We ran PBEsol on the (10-10) surface of scandium yttrium nitride Sc2YN3 (P-3m1, No. 164) (5.6 Å thick film) and found that its density of states within about 0.2 eV of the Fermi level is 0.447 states/eV per atom.
When the (11-20) surface of CoPt (R-3m) (9.3 Å film) is calculated with PBEsol, the density of states within about 0.2 eV of the Fermi level is 1.185 states/eV per atom, the spin polarisation near the Fermi level is -66.00 % and the largest spin moment on one atom is 2.041 μB.
We ran PBE on the chromium tantalum carbide CrTaC2 (R-3m, No. 166) and found that its density of states within about 0.2 eV of the Fermi level is 0.490 states/eV per atom, its mean Fermi velocity is 3.874 10⁵ m/s, its spin polarisation near the Fermi level is 29.96 % and its largest spin moment on one atom is 1.811 μB.
We ran RPBE on the (100) surface of ordered W0.5Mo0.5Si2 (C2/m, No. 12) (11.7 Å thick film) and found that its density of states within about 0.2 eV of the Fermi level is 0.392 states/eV per atom.
When the (110) surface of Nb (Im-3m) (9.3 Å film) is calculated with WC, the density of states within about 0.2 eV of the Fermi level is 1.337 states/eV per atom.
When the (0001) surface of corundum-type vanadium(III) oxide (9.6 Å thick film) is calculated with PBE, the density of states within about 0.2 eV of the Fermi level is 0.517 states/eV per atom and the spin polarisation near the Fermi level is 79.02 %.
When a (0001) film of W2Mo5 (about 13 Å thick ({111} on the underlying cubic axes), with Re for the outermost Mo) is calculated with PBEsol, the density of states within about 0.2 eV of the Fermi level is 0.641 states/eV per atom.
When the (110) surface of Ir-Cu compound IrCu (P4/mmm, No. 123) (7.5 Å thick film) is calculated with PBE, the density of states within about 0.2 eV of the Fermi level is 1.651 states/eV per atom.